Computed values

In3Ca2 [Fdd2], (100) slab, 5.4 Å film; r²SCAN; mean distance to the closest neighbouring atom 3.042 angstrom; geometric slab thickness excluding atomic radii 3.959 angstrom; shortest interatomic distance 2.884 angstrom
V2O5 [Cc], neutral O vacancy defect (site 5 of 5), 28-atom cell, V-rich; r²SCAN; defect formation enthalpy ΔHf -1.68 eV
AlCrLa3S7 [P63], As on the S site (site 1 of 3), 1 in 14; HISS; calculated widest DOS gap near the Fermi level EF 1.149 eV; total spin moment ms of the cell 7 μB; highest spin magnetic moment among all atomic sites 3.436 μB
Hf2ZrSnS8 [Pm], sheet, 1 layer; HSE06+D3(BJ); electron affinity (EA) 5.38 eV
Au3RhHf2 [P4mm], (110) slab, 9.8 Å film; HSE; vacuum work function 4.61 eV
Al3PtLa2 [R-3m], Zn on the Al site, 1 in 12; TM; mean density of states in a window of roughly ±0.4 eV centred on EF 0.591 states/eV per atom
NiY2Ge2 [C2/m]; PET-OMat-S (machine-learned potential); formation enthalpy -0.85 eV/atom
LaRh4Sn6 [I-42m], (001) surface, 4.8 Å film; GGA-PBEsol; vacuum work function 4.52 eV
Ca5SrTe6 [C2/m]; HISS; calculated widest DOS gap near the Fermi level EF 2.688 eV; calculated HOMO-LUMO energy gap ΔEHL 2.688 eV
ZnIr2Hf [Fm-3m], neutral Zn vacancy defect, 32-atom cell; r²SCAN (remark: doubtful); mean density of states in a window of roughly ±0.4 eV centred on EF 0.247 states/eV per atom
Ag4Si [Cc]; HSE; mean density of states in a window of roughly ±0.4 eV centred on EF 0.124 states/eV per atom
SnS2 [R-3m], Mg on the Sn site (site 1 of 2), 1 in 12; DFT-LDA (remark: doubtful: it relaxed to a cell whose proportions differ from the given one's by over 8%); substitutional energy 0.60 eV
Zn8Pd [I4/mmm], Ag on the Zn site (next to 2 Pd and 10 Zn), 1 in 24; GGA-PBEsol; substitutional energy -0.20 eV
Ni3Fe2Mn [Amm2]; PBEsol+DMFT; highest long-lived on-site d-electron moment in the paramagnetic (PM) phase 2.592 μB; maximum equal-time d-shell moment 3.070 μB
PdPt2IrSi4 [Pm]; PET-MAD-S 1.6 (machine-learned potential); incompressibility 170 GPa
TiSnS4 [P21/c], (001) surface, 12.2 Å film; OFR2 (remark: doubtful: it includes the strain energy of another functional's geometry); surface energy -0.14 J m-2
InLa, (110)-cut slab, about 14 Å thick, with Ga for the outermost In; GGA-PBEsol; mean distance to the closest neighbouring atom 3.303 angstrom; distance between the outermost atomic planes 11.07 angstrom; minimum distance d_min from a substitution site to any atom in the rest of the slab 3.220 angstrom
Ge3Si2 [I41/amd]; HSEsol; calculated widest DOS gap near the Fermi level EF 0.873 eV; calculated HOMO-LUMO energy gap ΔEHL 0.873 eV; vs lab value: Si0.4Ge0.6 (alloy, amorphous): optical gap 1.41 eV (film, hydrogenated alloy)
RbMnP [P4/nmm], neutral Mn vacancy, 24-atom cell; HSEsol; mean density of states in a window of roughly ±0.4 eV centred on EF 0.341 states/eV per atom; spin polarization near the Fermi level 24.47 %
Ge2Sb4S3Te5 [Cm], In substituting for Ge (site 2 of 2), 1 in 6; r²SCAN (remark: doubtful: it includes the strain energy of another functional's geometry); substitutional energy -0.70 eV
SiTe2, sheet; GGA-PBEsol (remark: doubtful: it relaxed to a cell whose proportions differ from the given one's by over 8%); ionization energy 4.99 eV
AgZrMg [P4/nmm], (101) slab, 12.6 Å film; DFT-LDA (remark: doubtful: it includes the strain energy of another functional's geometry); surface energy 1.54 J m-2
ZnCoRh2Sc4 [R-3m], Ti on the Sc site (next to 1 Co, 4 Rh, 6 Sc and 3 Zn), 1 in 16; HISS; mean density of states in a window of roughly ±0.4 eV centred on EF 0.343 states/eV per atom
Sn3Si11C2 [P3m1]; HISS; mean density of states in a window of roughly ±0.4 eV centred on EF 0.056 states/eV per atom